Computed values

MGGAC predicts that Cu substituting for Ga in alpha-Ga2O3 (space group R-3c) (1 in 16) has a total magnetic moment per cell of 2.004 μ_B and a maximum site-projected spin moment of 1.039 μ_B.
LDA gives Se substituting for Cu in chalcopyrite CuGaTe2 (space group I-42d) (1 in 16) a total magnetic moment per cell of 0.956 μ_B and a maximum site-projected spin moment of 0.383 μ_B.
TASK predicts that Nb substituting for W in K2WO3S (space group P-1) (1 in 4) has a total magnetic moment per cell of 1 μ_B and a maximum site-projected spin moment of 0.386 μ_B.
HSE06 predicts that the Zn<sub>i</sub><sup>0</sup> defect in zinc polonide (ZnPo) (space group F-43m) (calculated in a cell of 32 atoms) has a total magnetic moment per cell of 0.000 μ_B and a maximum site-projected spin moment of 0.000 μ_B.
PBEsol predicts that the Zr<sub>Ti</sub> defect in NiCr<sub>2</sub>TiO<sub>6</sub> (space group R3) (on 1 of 4 sublattice sites) has a total magnetic moment per cell of 16 μ_B and a maximum site-projected spin moment of 2.465 μ_B.
WC predicts that the C<sub>N</sub> defect (site 1 of 4) in GaAl<sub>6</sub>N<sub>7</sub> (space group Imm2) (doped with 7.14% carbon) has a total magnetic moment per cell of 0.999 μ_B and a maximum site-projected spin moment of 0.564 μ_B.
TASK predicts that the Si<sub>Ga</sub> defect (site 1 of 2) in Cs<sub>3</sub>GaP<sub>2</sub> (space group P2<sub>1</sub>/c) (on 1 of 8 sublattice sites) has a total magnetic moment per cell of 1 μ_B and a maximum site-projected spin moment of 0.166 μ_B.
r²SCAN gives the C<sub>As</sub> defect (site 2 of 3) in InAl<sub>5</sub>As<sub>6</sub> (space group P-4m2) (on 1 of 12 sublattice sites) (remark: doubtful) a total magnetic moment per cell of 0.238 μ_B and a maximum site-projected spin moment of 0.049 μ_B.
HLE17 predicts that a neutral Ga vacancy in ScGa2AlN4 (space group P-4m2) (32-atom cell) (remark: doubtful: the cell, or its vacuum, may be too small for this result) has a total magnetic moment per cell of 0.998 μ_B and a maximum site-projected spin moment of 0.390 μ_B.
PBEsol+SOC predicts that the V<sub>Mg</sub><sup>0</sup> defect in magnesium hafnate (MgHfO<sub>3</sub>) (space group R-3) (calculated in a cell of 70 atoms) has a total magnetic moment per cell of 1.991 μ_B, a maximum site-projected spin moment of 0.271 μ_B and a maximum absolute site-resolved orbital moment m<sub>orb</sub> of 0.003 μ_B.
PBEsol+SOC gives the V<sub>Zn</sub><sup>0</sup> defect (site 1 of 4) in Mg<sub>2</sub>CdZn<sub>4</sub>O<sub>7</sub> (space group R3m) (calculated in a cell of 42 atoms) (remark: doubtful: the moment doesn't fit the electron count, so bands are partly filled on this k-mesh) a total magnetic moment per cell of 1.75 μ_B, a maximum site-projected spin moment of 0.329 μ_B and a maximum absolute site-resolved orbital moment m<sub>orb</sub> of 0.010 μ_B.
TASK gives the Cd<sub>Al</sub> defect in johachidolite CaAlB<sub>3</sub>O<sub>7</sub> (on 1 of 4 sublattice sites) a total magnetic moment per cell of 0.999 μ_B and a maximum site-projected spin moment of 0.238 μ_B.
PBEsol gives vanadium substituting for titanium in Ti<sub>4</sub>O<sub>5</sub> (space group I4/m) (on 1 of 16 sublattice sites) (remark: doubtful) a total magnetic moment per cell of 1.621 μ_B.
PBEsol gives V substituting for W in WO3 (space group P4/nmm) (1 in 8) (remark: doubtful: the moment doesn't fit the electron count, so bands are partly filled on this k-mesh) a total magnetic moment per cell of 0.780 μ_B and a maximum site-projected spin moment of 0.069 μ_B.
r²SCAN gives the Se<sub>Cl</sub> defect (site 3 of 6) in ferric chloride (FeCl<sub>3</sub>) (space group P1) (on 1 of 24 sublattice sites) a total magnetic moment per cell of 1 μ_B and a maximum site-projected spin moment of 3.794 μ_B.
r2SCAN+D3(BJ) gives the Hf<sub>Ca</sub> defect in CaV<sub>2</sub>O<sub>5</sub> (space group P2<sub>1</sub>/m) (on 1 of 4 sublattice sites) a total magnetic moment per cell of 0.000 μ_B and a maximum site-projected spin moment of 1.153 μ_B.